Simulation summary

Q: What does vdW-DF-C09 give for Ni6Pd3Fe2Mn [Pmm2] (+2.4% (001) biaxial strain)?
A: The density of states within about 0.4 eV of the Fermi level is 0.833 states/eV per atom, the spin polarisation near the Fermi level is -43.38 % and the largest spin moment on one atom is 3.399 μB.